DFT results

We ran PET-OMat-S (machine-learned potential) on Nb₂Fe [I4/mcm] and found that its Hill-averaged shear modulus G_H is 38.79 GPa, its E_VRH is 108.5 GPa, its elastic constant C11 is 235.9 GPa, its elastic constant C12 is 188.6 GPa, its elastic constant C13 is 145.9 GPa and its elastic constant C33 is 198.4 GPa.
We ran r2SCAN+D3(BJ) on the (001) facet of CdAs₂ [P4₁2₁2] (film 5.1 angstroms in thickness) and found that its E_vac − E_CBM is 3.34 eV.